Computed values

When the Sn_In-H complex near the amorphous Al2O3/bixbyite In2O3(001) interface (in bixbyite In2O3, 3.7 Å from interface 1) is calculated with r2SCAN meta-GGA (remark: one site in one model; not checked against measurements), the binding energy relative to an isolated H atom (positive when bound) with the Fermi level at the valence band maximum of bixbyite In2O3 is 3.79 eV, the binding energy relative to an isolated H atom with the Fermi level at midgap of bixbyite In2O3 (positive = bound) is 2.96 eV and the H binding energy relative to the gas-phase atom (positive when bound, electron chemical potential at the CBM of bixbyite In2O3) is 2.12 eV. When a Si dangling bond (backed by two C and one N) with added H near the interface of nitrided SiO2 on 4H-SiC(11-20) (depth 0.7 Å in 4H-SiC, interface 2) is calculated with r2SCAN meta-GGA (remark: one site in one model; a lower structure may be missing; the same calculation in HSE06 missed its lab check), the energy released on binding a free H atom, with the defect in charge state 0 both before and after is 3.94 eV, the H binding energy Eb (vs. free atom, positive = bound, EF at the 4H-SiC VBM) is 3.01 eV, the H binding energy Eb (free-atom reference, positive if bound, EF at 4H-SiC midgap) is 3.94 eV and the H binding energy Eb (free-atom reference, positive if bound, EF at the 4H-SiC CBM) is 3.71 eV. We ran r2SCAN meta-GGA on O on As's site with added H near the interface of Al2O3 on As-terminated In0.5Ga0.5As(001) (4.4 Å inside the In0.5Ga0.5As from interface 1, where its top As-terminated (001) surface meets Al2O3) (remark: one site in one model; not checked against measurements) and found that its energy released on binding a free H atom, with the defect in charge state +1 both before and after is 2.45 eV, its energy released on binding a free H atom, with the defect in charge state 0 both before and after is 2.98 eV, its E_bind(H) (relative to the isolated atom, εF at the VBM of In0.5Ga0.5As, positive if exothermic) is 2.56 eV, its E_bind(H) (isolated-atom reference, exothermic positive, EF at midgap of In0.5Ga0.5As) is 2.66 eV and its hydrogen binding energy referenced to the isolated atom in the n-type limit (Fermi energy at the CBM of In0.5Ga0.5As, positive if favorable) is 2.75 eV. When a missing zinc atom with added H near the interface of amorphous HfO2 on amorphous InGaZn4O7 (within non-crystalline InGaZn4O7, 2.2 Å from interface no. 1) is calculated with HSE06 hybrid DFT (remark: one site in one model; includes a wider rearrangement of the stack; the passivant doesn't stay bonded at the defect; its depth differs with its charge; not checked against measurements), the energy released on binding a free H atom, with the Fermi level at the conduction-band minimum of amorphous InGaZn4O7 is 3.24 eV. When a Ge dangling bond (backed by three Ge) with added H near the interface of GeO2 on Ge(001) (model 2) (0.0 angstroms inside the germanium from interface 2) is calculated with HISS (remark: one site in one model; a lower structure may be missing; not checked against measurements), the energy released on binding a free H atom, with the defect in charge state 0 both before and after is 3.16 eV, the binding energy relative to an isolated H atom with the Fermi level at the Ge valence band maximum (positive = bound) is 3.16 eV, the H detachment energy to a free atom (electron chemical potential at Ge midgap, positive if bound) is 2.96 eV and the binding energy Eb with respect to a free H atom (EF at the Ge CBM, Eb > 0 if bound) is 2.49 eV. When H-decorated O vacancy near the interface of amorphous Al2O3 on amorphous In3GaZn2O8 (within non-crystalline Al2O3, 0.4 Å from interface no. 2) is calculated with r2SCAN meta-GGA (remark: one site in one model; a nearby site is lower; a lower state of another sort isn't counted; includes a wider rearrangement of the stack; a lower structure may be missing; the passivant doesn't stay bonded at the defect; not checked against measurements), the energy released on binding a free H atom, with the defect in charge state +2 both before and after is 1.54 eV. When H-decorated O vacancy near the interface of amorphous HfO2 on amorphous InGaZnO4 (within non-crystalline InGaZnO4, 1.0 Å from interface no. 1) is calculated with HSE06 hybrid DFT (remark: one site in one model; the passivant doesn't stay bonded at the defect; includes a wider rearrangement of the stack; its depth differs with its charge; not checked against measurements), the energy released on binding a free H atom, with the defect in charge state +1 both before and after is 3.65 eV. When missing O atom with H added, near the boundary of amorphous SiO2 on amorphous InGaZnO4 (model 2) (within non-crystalline SiO2, 1.7 Å from interface no. 1) is calculated with r2SCAN meta-GGA (remark: one site in one model; includes a wider rearrangement of the stack; the passivant doesn't stay bonded at the defect; an unsure charge correction; not checked against measurements), the Eb(H) at EF = EV of a-InGaZnO4 (vs. free H atom, Eb > 0 means bound) is 5.30 eV and the detachment energy of hydrogen as a free atom when the Fermi level lies at midgap of amorphous InGaZnO4 is 4.55 eV. We ran r2SCAN+rVV10 on a Se vacancy with added H near the interface of amorphous HfO2 on monolayer WSe2 (at a depth of 1.6 Å in single-layer WSe2 from interface 1) (remark: one site in one model; the passivant doesn't stay bonded at the defect; its depth differs with its charge; not checked against measurements) and found that its binding energy (positive if bound) relative to a free H atom (Fermi level at the VBM of monolayer WSe2) is 2.97 eV. We ran HSE06 hybrid DFT on H-decorated O vacancy near the interface of amorphous Al2O3 on amorphous InGaZnO4 (within non-crystalline InGaZnO4, 0.7 Å from interface no. 2) (remark: one site in one model; a lower structure may be missing; the passivant doesn't stay bonded at the defect; an unsure charge correction; not checked against measurements) and found that its Eb(H) at EF = EV of a-InGaZnO4 (vs. free H atom, Eb > 0 means bound) is 5.60 eV, its detachment energy of hydrogen as a free atom when the Fermi level lies at midgap of amorphous InGaZnO4 is 4.29 eV and its energy released on binding a free H atom, with the Fermi level at the conduction-band minimum of amorphous InGaZnO4 is 2.98 eV. We ran HSE06 hybrid DFT on an N dangling bond (backed by two Si) with added H near the interface of nitrided SiO2 on Si(001) (within non-crystalline SiO2, 2.0 Å from interface no. 2) (remark: one site in one model; a lower structure may be missing; this method missed its lab check) and found that its energy released on binding a free H atom, with the defect in charge state 0 both before and after is 5.17 eV, its binding energy relative to an isolated H atom with the Fermi level at the Si valence band maximum (positive = bound) is 4.93 eV, its H detachment energy to a free atom (electron chemical potential at Si midgap, positive if bound) is 4.37 eV and its binding energy Eb with respect to a free H atom (EF at the Si CBM, Eb > 0 if bound) is 3.81 eV. We ran HISS on Al_Zn-H complex near the a-Al2O3/a-InGaZn4O7 interface (within non-crystalline InGaZn4O7, 0.1 Å from interface no. 1) (remark: one site in one model; the passivant doesn't stay bonded at the defect; not checked against measurements) and found that its energy released on binding a free H atom, with the defect in charge state +1 both before and after is -0.19 eV. We ran HSE06 hybrid DFT on H-decorated O vacancy near the interface of amorphous HfO2 on amorphous InGa3Zn2O8 (within non-crystalline InGa3Zn2O8, 0.7 Å from interface no. 1) (remark: one site in one model; a nearby site is lower; a lower state of another sort isn't counted; a lower structure may be missing; the passivant doesn't stay bonded at the defect; its depth differs with its charge; not checked against measurements) and found that its Eb(H) at EF = EV of a-InGa3Zn2O8 (vs. free H atom, Eb > 0 means bound) is 5.92 eV, its detachment energy of hydrogen as a free atom when the Fermi level lies at midgap of amorphous InGa3Zn2O8 is 4.49 eV and its energy released on binding a free H atom, with the Fermi level at the conduction-band minimum of amorphous InGa3Zn2O8 is 3.06 eV. We ran r2SCAN meta-GGA on a near-interface N dangling-bond defect (N bonded to two Si) with additional H in Si3N4/Si(001) (within non-crystalline Si3N4, 4.4 Å from interface no. 1) (remark: one site in one model; a lower structure may be missing; not checked against measurements) and found that its binding energy relative to an isolated H atom with the Fermi level at the Si valence band maximum (positive = bound) is 4.22 eV, its H detachment energy to a free atom (electron chemical potential at Si midgap, positive if bound) is 3.84 eV and its binding energy Eb with respect to a free H atom (EF at the Si CBM, Eb > 0 if bound) is 3.46 eV. We ran HSE06 hybrid DFT on H-decorated O vacancy near the interface of amorphous HfO2 on amorphous In3GaZn2O8 (within non-crystalline In3GaZn2O8, 1.2 Å from interface no. 1) (remark: one site in one model; the defect moves or rebonds away from this site; a lower structure may be missing; the passivant doesn't stay bonded at the defect; not checked against measurements) and found that its energy released on binding a free H atom, with the defect in charge state +2 both before and after is 2.03 eV, its detachment energy of hydrogen as a free atom when the Fermi level lies at midgap of amorphous In3GaZn2O8 is 2.03 eV and its energy released on binding a free H atom, with the Fermi level at the conduction-band minimum of amorphous In3GaZn2O8 is 2.91 eV. When an N dangling bond (backed by three Ga) with added H near the interface of SiO2 on the polar faces of Al0.25Ga0.75N (d = 1.1 Å into Al0.25Ga0.75N, interface 2: N-polar Al0.25Ga0.75N(000-1)/SiO2) is calculated with HISS (remark: one site in one model; the defect moves or rebonds away from this site; a lower structure may be missing; not checked against measurements), the energy released on binding a free H atom, with the defect in charge state +1 both before and after is 3.48 eV and the E_bind(H) (relative to the isolated atom, εF at the VBM of Al0.25Ga0.75N, positive if exothermic) is 3.48 eV.